Simulation summary

LDA run on ordered Ga0.8Al0.2P (#160), +2.4% (0001) biaxial strain finished: hole mass (harmonic mean over directions) = 0.207 m_e
PBEsol run on ordered Zr0.75Ti0.25O2 (#121), (001) in-plane biaxial strain of +1.6%, no out-of-plane cell relaxation (remark: doubtful) finished: mean electron mass = 1.44 m_e